AlGa₂ [Fd-3m]
functional: r²SCAN+D3(BJ)
volume per atom: 17.7 Å³ per atom

SrLi₂SiTe₄ [I-42m], biaxially strained by +1.6% in the (001) plane
functional: HSE06 hybrid DFT
volume per atom: 30.4 Å³ per atom

Ga₃AlB₃N₇ [R3m], P = 8 GPa
functional: PET-OMAD-S (machine-learned potential)
volume per atom: 8.6 Å³ per atom

HfZrSnN [P-6m2]
functional: MACE-MPA-0 (machine-learned potential)
volume per atom: 17.1 Å³ per atom